With PET-OMat-S (machine-learned potential), we obtain for Cu3Au-type PdAu3 (uniaxially strained by +1.5% along [001]) a strain energy of 0.510 meV per atom and a σ_uniaxial (tensile > 0) of 0.630 GPa. Calculations on SrMg3 [P6_3/mmc] (+2.25% isotropic strain within the (0001) plane) with PBE (remark: doubtful) yield a strain energy of 2.643 meV per atom. Calculations on In2AlPSb2 [Cm] (+0.8% isotropic strain within the (001) plane) with PET-OMAD-S (machine-learned potential) yield a strain energy of 0.876 meV per atom and an avg. in-plane stress (+ = tension) of 0.597 GPa. With LDA, we obtain for HfSSe [P3m1] (uniaxially strained by -0.75% along [1-100]) a strain energy of 0.649 meV per atom and a σ_uniaxial (tensile > 0) of -1.000 GPa. Calculations on WZ gallium(III) arsenide (+3% isotropic strain within the (0001) plane) with Tersoff (force field) yield a strain energy of 16.44 meV per atom and an avg. in-plane stress (+ = tension) of 3.753 GPa. Calculations on Mo2Se3Te [P3m1] (+1.5% uniaxial strain along [0001]) with LDA yield a strain energy of 0.856 meV per atom and a σ_uniaxial (tensile > 0) of 0.844 GPa. Calculations on 2H-zinc(II) selenide (uniaxially strained by -0.5% along [0001]) with Stillinger-Weber (force field) yield a strain energy of 0.137 meV per atom and a σ_uniaxial (tensile > 0) of -0.384 GPa. Calculations on In2AuGaP4 [Pmm2] (+2.4% biaxial strain in the (100) plane, other dimensions held) with PET-MAD-S 1.6 (machine-learned potential) yield a strain energy of 13.35 meV per atom and an avg. in-plane stress (+ = tension) of 3.642 GPa.